When Sc3InN (100) [Pm-3m]/zirconium carbide (100) [Fm-3m] is calculated with r2SCAN+rVV10, the interface separation energy is 2.19 J/m², the shortest film–substrate distance is 2.29 Å and the ΔΦ (Sc3InN relative to ZrC) is -0.707 eV.